DFT results

| Compound | Symmetry | System | Method | Remark | Result |
|---|---|---|---|---|---|
| hexagonal AlV2C | P6_3/mmc | Cl diffusing interstitially, direction of maximum diffusivity, lying in (001), in 1 bar HCl + 1 bar H2, extrapolated from the dilute limit ignoring compound formation | r2SCAN + harmonic transition-state theory | not checked against measurements; one saddle of the network is mostly a move of host atoms, with an assumed prefactor | log10 of the permeability in atoms/(m s) (100 °C) -65.6; log10 of the permeability in atoms/(m s) (400 °C) -28.9; log10 of the permeability in atoms/(m s) (800 °C) -11.7 |
| NbAl3 | I4/mmm | N migration by the interstitial mechanism, in the fastest direction, within the (001) plane, under 1 bar each of NH3 and H2, as if the solution stayed dilute and no compound formed | r2SCAN + harmonic transition-state theory | not checked against measurements | log10 of the permeability in atoms/(m s) (100 °C) -11.2; log10 of the permeability in atoms/(m s) (400 °C) 4.4; log10 of the permeability in atoms/(m s) (800 °C) 11.9 |
| tetragonal MoSi2 | I4/mmm | P diffusing interstitially, kick-out path with P replacing lattice Si, fastest axis [001], PH3 and H2 partial pressures of 1 bar each, dilute limit, compound formation neglected | r2SCAN + harmonic transition-state theory | not checked against measurements | log10 of the permeability in atoms/(m s) (100 °C) -70.1; log10 of the permeability in atoms/(m s) (400 °C) -28.2; log10 of the permeability in atoms/(m s) (800 °C) -8.6 |
| tetragonal Al3Ru2 | I4/mmm | B diffusing interstitially, direction of maximum diffusivity, lying in (001), in 1 bar B2H6 + 1 bar H2, extrapolated from the dilute limit ignoring compound formation | PBEsol + harmonic transition-state theory on rescaled r2SCAN geometries and vibrations | not checked against measurements | log10 of the permeability in atoms/(m s) (100 °C) -7.6 |
| trigonal W2C | P-31m | Cl diffusing interstitially, direction of maximum diffusivity, lying in (001), in 1 bar HCl + 1 bar H2, extrapolated from the dilute limit ignoring compound formation | PBEsol + harmonic transition-state theory on rescaled r2SCAN geometries and vibrations | not checked against measurements; reaching this path from the most stable site may cost more | log10 of the permeability in atoms/(m s) (100 °C) -78.7; log10 of the permeability in atoms/(m s) (400 °C) -36.3; log10 of the permeability in atoms/(m s) (800 °C) -16.5 |
| hexagonal NbSi2 | P6_222 | P diffusing interstitially, kick-out path with P replacing lattice Si, fastest axis [001], PH3 and H2 partial pressures of 1 bar each, dilute limit, compound formation neglected | RPBE + harmonic transition-state theory on rescaled r2SCAN geometries and vibrations | not checked against measurements; one saddle of the network is mostly a move of host atoms, with an assumed prefactor | log10 of the permeability in atoms/(m s) (100 °C) -28.4; log10 of the permeability in atoms/(m s) (400 °C) -5.8; log10 of the permeability in atoms/(m s) (800 °C) 4.9 |
| cubic V | Im-3m | Cl diffusing interstitially, P_HCl = P_H2 = 1 bar, hypothetical dilute solution with compound formation suppressed | r2SCAN + harmonic transition-state theory | not checked against measurements; run without spin, though r2SCAN would give the crystal moments | log10 of the permeability in atoms/(m s) (100 °C) -15.7; log10 of the permeability in atoms/(m s) (400 °C) -1.1; log10 of the permeability in atoms/(m s) (800 °C) 5.7 |
| cubic WN | Pm-3m | C diffusing interstitially, via kick-out of N by C, p(CH4) = p(H2) = 1 bar, assuming the dilute limit and no compound formation | r2SCAN+rVV10 + harmonic transition-state theory on rescaled r2SCAN geometries and vibrations | not checked against measurements; a lower path may have been missed; reaching this path from the most stable site may cost more; beyond the dilute limit, so only a formal value | log10 of the permeability in atoms/(m s) (800 °C) -3.3 |
| cubic Co | Fm-3m | P diffusing interstitially, FM, p_PH3 = p_H2 = 1 bar, dilute approx., compound phases excluded | RPBE + harmonic transition-state theory | not checked against measurements | log10 of the permeability in atoms/(m s) (100 °C) -8.7; log10 of the permeability in atoms/(m s) (400 °C) 5.8; log10 of the permeability in atoms/(m s) (800 °C) 12.7 |
| orthorhombic ZrSi2 | Cmcm | P diffusing interstitially, P on the Si site with that atom kicked out in the ground state, along the fastest diffusion direction, [100], at 1 bar P2, assuming a dilute solution and no compound formation | RPBE + harmonic transition-state theory on rescaled r2SCAN geometries and vibrations | not checked against measurements; one saddle of the network is mostly a move of host atoms, with an assumed prefactor; a lower path may have been missed | log10 of the permeability in atoms/(m s) (100 °C) -25.5; log10 of the permeability in atoms/(m s) (400 °C) -6.4; log10 of the permeability in atoms/(m s) (800 °C) 2.6 |
| tetragonal Ta4N3 | I4/mmm | F diffusing interstitially, F displacing N from its site, fast direction (near-isotropic), HF and H2 each at 1 bar, dilute, no compound formed | r2SCAN + harmonic transition-state theory | not checked against measurements | log10 of the permeability in atoms/(m s) (100 °C) -54.0; log10 of the permeability in atoms/(m s) (400 °C) -22.0; log10 of the permeability in atoms/(m s) (800 °C) -7.1 |
| TiSi2 | Cmcm | N migration by the interstitial mechanism, in the fastest direction, along [001], under 1 bar each of NH3 and H2, as if the solution stayed dilute and no compound formed | PBEsol + harmonic transition-state theory on rescaled r2SCAN geometries and vibrations | not checked against measurements; an unconverged hop may be higher | log10 of the permeability in atoms/(m s) (100 °C) -16.3; log10 of the permeability in atoms/(m s) (400 °C) 1.5; log10 of the permeability in atoms/(m s) (800 °C) 9.9 |
| hexagonal Ti | P6_3/mmc | Cl diffusing interstitially, direction of maximum diffusivity, lying in (001), in 1 bar HCl + 1 bar H2, extrapolated from the dilute limit ignoring compound formation | PBEsol + harmonic transition-state theory on rescaled r2SCAN geometries and vibrations | not checked against measurements | log10 of the permeability in atoms/(m s) (100 °C) -0.6; log10 of the permeability in atoms/(m s) (400 °C) 7.2; log10 of the permeability in atoms/(m s) (800 °C) 11.0 |
| Al | Fm-3m | S migration by the interstitial mechanism, under 1 bar each of H2S and H2, as if the solution stayed dilute and no compound formed | r2SCAN + harmonic transition-state theory | not checked against measurements; the barrier differs much at the rougher settings that chose the path | log10 of the permeability in atoms/(m s) (100 °C) -16.7; log10 of the permeability in atoms/(m s) (400 °C) -0.3; log10 of the permeability in atoms/(m s) (800 °C) 7.4 |
| cubic AlRu | Pm-3m | Br diffusing interstitially, P_HBr = P_H2 = 1 bar, hypothetical dilute solution with compound formation suppressed | PBEsol + harmonic transition-state theory on rescaled r2SCAN geometries and vibrations | not checked against measurements; the small cell strains the interstitial, raising its energy; the small cell strains the saddle, raising its energy | log10 of the permeability in atoms/(m s) (100 °C) -92.8; log10 of the permeability in atoms/(m s) (400 °C) -43.7; log10 of the permeability in atoms/(m s) (800 °C) -20.8 |
| cubic ScAl3 | Pm-3m | S diffusing interstitially, P_S2 = 1 bar, hypothetical dilute solution with compound formation suppressed | r2SCAN + harmonic transition-state theory | not checked against measurements | log10 of the permeability in atoms/(m s) (400 °C) 0.0 |
| NbB2 | P6/mmm | F migration by the interstitial mechanism, in the fastest direction, within the (001) plane, under 1 bar each of HF and H2, as if the solution stayed dilute and no compound formed | r2SCAN + harmonic transition-state theory | not checked against measurements; the real crystal is probably full of vacancies, unlike this ideal one | log10 of the permeability in atoms/(m s) (100 °C) -70.5; log10 of the permeability in atoms/(m s) (400 °C) -31.4; log10 of the permeability in atoms/(m s) (800 °C) -13.2 |
| tetragonal Ti2CN | I4_1/amd | F diffusing interstitially, F on the N site with that atom kicked out in the ground state, along the fastest diffusion direction, [001], HF and H2 at 1 bar each, assuming a dilute solution and no compound formation | PBEsol + harmonic transition-state theory on rescaled r2SCAN geometries and vibrations | not checked against measurements; the lowest interstitial has a host atom off its site, which may take a high barrier to reach; in the undisturbed crystal it would dissolve less, bind to vacancies much more strongly and perhaps move faster; reaching this path from the most stable site may cost more | log10 of the permeability in atoms/(m s) (100 °C) -68.2; log10 of the permeability in atoms/(m s) (400 °C) -30.1; log10 of the permeability in atoms/(m s) (800 °C) -12.3 |
| orthorhombic RhSi | Pnma | I diffusing interstitially, I on the Si site with that atom kicked out in the ground state, along the fastest diffusion direction, [010], at 1 bar I2, assuming a dilute solution and no compound formation | r2SCAN + harmonic transition-state theory | not checked against measurements; the lowest interstitial has a host atom off its site, which may take a high barrier to reach; the small cell strains the interstitial, raising its energy; the small cell strains the saddle, raising its energy; one saddle of the network is mostly a move of host atoms, with an assumed prefactor; a lower path may have been missed | log10 of the permeability in atoms/(m s) (100 °C) -103.2; log10 of the permeability in atoms/(m s) (400 °C) -49.7; log10 of the permeability in atoms/(m s) (800 °C) -24.8 |
| hexagonal TaB2 | P6/mmm | C diffusing interstitially, direction of maximum diffusivity, lying in (001), in 1 bar CH4 + 1 bar H2, extrapolated from the dilute limit ignoring compound formation | RPBE + harmonic transition-state theory on rescaled r2SCAN geometries and vibrations | not checked against measurements; the real crystal is probably full of vacancies, unlike this ideal one | log10 of the permeability in atoms/(m s) (100 °C) -67.1; log10 of the permeability in atoms/(m s) (400 °C) -25.0; log10 of the permeability in atoms/(m s) (800 °C) -5.2 |
| cubic TiC | Fm-3m | N diffusing interstitially, N on the C sublattice in equilibrium, displaced C ejected, ambient 1 bar NH3 plus 1 bar H2, dilute-limit, compound formation neglected | PBEsol + harmonic transition-state theory on rescaled r2SCAN geometries and vibrations | not checked against measurements; the lowest interstitial has a host atom off its site, which may take a high barrier to reach; in the undisturbed crystal it would dissolve less, bind to vacancies much more strongly and perhaps move faster | log10 of the permeability in atoms/(m s) (100 °C) -39.0; log10 of the permeability in atoms/(m s) (400 °C) -11.1; log10 of the permeability in atoms/(m s) (800 °C) 2.1 |